Simulation summary

Within r²SCAN+rVV10, hexagonal ZnTe (P6_3mc) (remark: doubtful: it includes the strain energy of another functional's geometry) is found to have a formation energy of -0.53 eV atom⁻¹. As measured, ZnTe (F-43m) has a formation enthalpy of -28.1 kcal/mol (298 K). Within DFT (PBEsol), LaLuIn2O6 (I-42m) is found to have a formation energy of -2.35 eV atom⁻¹. monoclinic Ge4SSeTe2 (Pm) was studied in rev-vdW-DF2, where its formation energy equals -0.17 eV atom⁻¹. monoclinic Sn2Ge3SSe4 (Cm) was studied in DFT-LDA (remark: doubtful: it includes the strain energy of another functional's geometry), where its formation energy equals -0.34 eV atom⁻¹. Within PBE+D3(BJ), trigonal VSSe (P-3m1) is found to have a formation energy of -0.85 eV atom⁻¹. GeGa2Te4 (R3m) was studied in PET-OMat-S (machine-learned potential) (remark: doubtful: it includes the strain energy of another functional's geometry), where its formation energy equals -0.14 eV atom⁻¹. GaInO3 II was studied in SevenNet-l3i5 (machine-learned potential), where its formation energy equals -1.72 eV atom⁻¹. Within DFT-LDA, monoclinic NbTaSe5 (P2/m) (remark: doubtful: it includes the strain energy of another functional's geometry) is found to have a formation energy of -0.35 eV atom⁻¹. Ti4CN3 (Cmmm) was studied in DFT (PBE), where its formation energy equals -1.57 eV atom⁻¹. Within DFT (PBEsol), orthorhombic Al2SeS (Pmn2_1) is found to have a formation energy of -0.70 eV atom⁻¹. Within PBE+U, orthorhombic CrZnCsF6 (Imma) is found to have a formation energy of -2.98 eV atom⁻¹. Within rVV10, trigonal SnTiS3Se (P3m1) is found to have a formation energy of -0.86 eV atom⁻¹. Within DFT (PBE), orthorhombic LiCs2Te3 (Cmcm) (remark: doubtful: it includes the strain energy of another functional's geometry) is found to have a formation energy of -0.78 eV atom⁻¹. Within PET-OMAD-S (machine-learned potential), NbSi7C8 (P3m1) is found to have a formation energy of -0.17 eV atom⁻¹. CdMgTe2 (P-4m2) was studied in DFT (PBEsol), where its formation energy equals -0.59 eV atom⁻¹. BaCaTi2O6 (Amm2) was studied in WC, where its formation energy equals -3.33 eV atom⁻¹.